r²SCAN predicts that chalcopyrite BeSnAs2 has an e-ph coupling parameter for 0.1 doped holes per atom using the r²SCAN functional of 0.40, a r2SCAN logarithmically averaged phonon energy ħω_log at a doping of 0.1 holes per atom of 22.4 meV, a r2SCAN-based critical temperature for superconductivity in anisotropic theory under p-type doping of 0.1 holes per atom of 0.7 K and a r2SCAN superconducting transition temperature at a doping of 0.1 holes per atom of 0.8 K.
r²SCAN gives the (100) surface of Sc2N in Fd-3m a surface formation energy of 1.29 J/m^2.
r²SCAN predicts that the Tb5Tl3 (111) surface in I4/mcm, #140 has a work function Φ of 3.42 eV.
r2SCAN+rVV10 gives Na3MgHP2O8 in P-1 a mass density of 2.95 g/cm³, a formation energy ΔE_cp relative to the most competing phases of -13 meV per atom and a cohesive energy (E_coh) of 4.97 eV per atom.